{"compound": "NbZrTi2O8", "space_group": "P422", "method": "DFT-PBEsol", "maximum local spin moment [μB]": 0.536}
{"compound": "MnFe2Al", "space_group": "P4/mmm", "method": "DFT-PBEsol", "remark": "without LO-TO splitting", "ω_max(Γ) [1/cm]": 392}
{"compound": "Al3B3N4As2", "space_group": "P3m1", "system": "on the lattice of Al3B3N4P2", "method": "r2SCAN+rVV10", "remark": "doubtful: the average over energy may be far from the value at the Fermi level itself, and can even change the other way", "density of states N(E) averaged over approximately E_F ± 0.4 eV [states/eV per atom]": 0.088}
{"compound": "In4SnSb2Se", "space_group": "I-42m", "method": "DFT-PBEsol", "remark": "without LO-TO splitting", "ω_max(Γ) [1/cm]": 183}
{"compound": "CsK2RhO2", "space_group": "I4/mmm", "system": "+3% biaxial strain in the (001) plane, other dimensions held", "method": "DFT-HSE06", "maximum local spin moment [μB]": 1.471, "strain energy per atom [meV atom⁻¹]": 6.933, "average in-plane normal stress (+ tensile, − compressive) [GPa]": 1.595}
{"compound": "MoPt2S6", "space_group": "C2/m", "method": "PBEsol+DMFT", "long-time d-shell moment in the paramagnet (maximum over sites) [μB]": 1.535, "maximum instantaneous local moment of a d shell [μB]": 2.216}
{"compound": "Ga5Al3Te3Se5", "space_group": "P3m1", "system": "at 1 GPa", "method": "evGW0@r2SCAN", "computed band gap [eV]": 1.36}
{"compound": "W6Si3C2N", "space_group": "P2", "system": "+0.5% biaxial strain in the (001) plane", "method": "DFT-PBEsol", "computed band gap [eV]": 0.00}
{"compound": "Ti3V3C4", "space_group": "P3m1", "method": "HSE03", "density of states N(E) averaged over approximately E_F ± 0.2 eV [states/eV per atom]": 0.342, "spin polarization near E_F [%]": 9.61, "maximum local spin moment [μB]": 0.927}
{"compound": "S", "space_group": "I4/mmm", "system": "at 2 GPa", "method": "r2SCAN+rVV10", "density of states N(E) averaged over approximately E_F ± 0.2 eV [states/eV per atom]": 0.297, "mean magnitude of the group velocity on the Fermi surface [10⁵ m/s]": 9.572}
{"compound": "Ti4Mo3", "space_group": "Cm", "system": "-2% biaxial strain in the (010) plane", "method": "DFT-PBEsol", "volume [Å3/atom]": 15.3}
{"compound": "ScTi5N6", "space_group": "C2/m", "method": "GFN1-xTB (tight binding)", "wavenumber of the lowest-lying optical phonon at the Brillouin zone centre (negative if imaginary) [1/cm]": 134.6}